{"formula": "ScAl3 contact to Si(100)", "xc": "r2SCAN", "energy per unit interface area [J/m^2]": 1.00}